Computed values

Q: What does r2SCAN+rVV10 give for a single Co adatom on the Cu(111) surface alloy with 25 at.% Ir in the outermost layer (remark: the added element's arrangement is assumed)?
A: The nearest Cu neighbor distance in the transition-state geometry of the most favorable hop is 2.32 Å, the height h at the TS of the most favorable hop, above the top atom of the clean surface is 1.75 Å, the Bader partial charge at the lowest-barrier hop's transition state is 0.33 e and the size of the adatom's Hirshfeld spin moment at the activated state of the easiest hop is 2.15 Bohr magnetons.